Within PBEsol, BaAg2ZnSn (space group Imm2) is found to have a bulk modulus of 57 GPa.
Ge6SnS3Se4 (space group Cm) was studied in MACE-MPA-0 (machine-learned potential), where its bulk modulus equals 35 GPa.
Within ADP (force field), intermetallic TaCu5 (space group P4/mmm) is found to have a bulk modulus of 188 GPa.
Y4Pb5Ge (space group C2/m) was studied in PET-MAD-S 1.6 (machine-learned potential), where its bulk modulus equals 55 GPa.
intermetallic MgAu5Ag2 (space group I4/mmm) was studied in PET-MAD-S 1.6 (machine-learned potential), where its bulk modulus equals 104 GPa.
Within MACE-MPA-0 (machine-learned potential), PbSnBeMgAs4 (space group P1) is found to have a bulk modulus of 56 GPa.
Within SevenNet-0 (machine-learned potential), OsRhPtNi (space group Pmmm) is found to have a bulk modulus of 270 GPa.
FrKNaSb (francium potassium sodium antimonide) (space group P-3m1) was studied in PBEsol, where its bulk modulus equals 12 GPa.
Within PBEsol, RbKZrCl6 (rubidium potassium zirconium chloride) (space group I-4) is found to have a bulk modulus of 11 GPa.
Hf3SiO (space group Cmcm) was studied in MACE-MPA-0 (machine-learned potential), where its bulk modulus equals 178 GPa.
Within PBEsol, intermetallic Fe2Al3 (space group P-3m1) (remark: not the ground state) is found to have a bulk modulus of 120 GPa.
Cr2P2O7 (chromium(II) diphosphate) (space group P2_1/c) was studied in PET-OMat-S (machine-learned potential), where its bulk modulus equals 81 GPa.
Within LDA, Ti2MnFe (space group Pm-3m) (remark: doubtful) is found to have a bulk modulus of 219 GPa.
intermetallic CoCu3 (space group Pm-3m) was studied in HSE06, where its bulk modulus equals 128 GPa.
Within MACE-MPA-0 (machine-learned potential), SnCdSi2O7 (space group C2) is found to have a bulk modulus of 146 GPa.
intermetallic Ni2AuAgSn4 (space group P2/m) was studied in PET-OMat-S (machine-learned potential), where its bulk modulus equals 81 GPa.
Within PET-OMAD-S (machine-learned potential), YGa3Al2N6 (yttrium gallium aluminum nitride) (space group C222) is found to have a bulk modulus of 169 GPa.
Within r²SCAN, intermetallic Ru2NiAl (space group P4/mmm) is found to have a bulk modulus of 248 GPa.
Within Stillinger-Weber (force field), Cd4HgZnS6 (cadmium mercury zinc sulfide) (space group P3m1) (on the lattice of Cd4HgZnSe6) is found to have a bulk modulus of 47 GPa.
WGe2 (tungsten digermanide) (space group P6_222) was studied in PET-OMAD-S (machine-learned potential), where its bulk modulus equals 188 GPa.
Within rVV10, C6H6N2O2Te (space group P-1) is found to have a bulk modulus of 14 GPa.
Within PET-OMat-S (machine-learned potential), PbMnMgF6 (lead manganese magnesium fluoride) (space group P312) is found to have a bulk modulus of 64 GPa.
Within SevenNet-0 (machine-learned potential), intermetallic BaPdMnGa (space group R3m) is found to have a bulk modulus of 48 GPa.
Within SevenNet-0 (machine-learned potential), MgTi2C (magnesium titanium carbide) (space group R3m) is found to have a bulk modulus of 83 GPa.
Within PET-MAD-S 1.6 (machine-learned potential), ScInSe2 (scandium indium selenide) (space group P-3m1) is found to have a bulk modulus of 38 GPa.
ZrGe (zirconium monogermanide) (space group P6_3/mmc) (started as NiAs type) was studied in PBEsol, where its bulk modulus equals 113 GPa.
Within PBEsol, intermetallic TiAl7 (space group Fm-3m) is found to have a bulk modulus of 95 GPa.
Within r²SCAN, BeFe2Si (beryllium iron silicide) (space group P4/mmm) is found to have a bulk modulus of 233 GPa.
Si2Te5 (space group C2/m) was studied in PET-MAD-S 1.6 (machine-learned potential), where its bulk modulus equals 18 GPa.
Within r²SCAN, intermetallic TiWMoCo (space group Imm2) (on the lattice of TiNbMoCo) is found to have a bulk modulus of 201 GPa.
intermetallic NbAu2Co (space group P4/mmm) (on the lattice of NbIr2Co) was studied in r²SCAN (remark: doubtful), where its bulk modulus equals 325 GPa.
Ti3MoGa2 (space group Cmmm) was studied in HSE06, where its bulk modulus equals 154 GPa.